Formula, Symmetry, Functional, Volume per atom [Å3/atom]
RbLiZnO2, P3m1, WC, 13
NbFePb2O6, No. 123, r2SCAN+rVV10, 13
PbGe2Si5, Pmm2, GFN1-xTB (tight binding), 25
La2Ni8SiGe, Immm, r2SCAN+rVV10, 14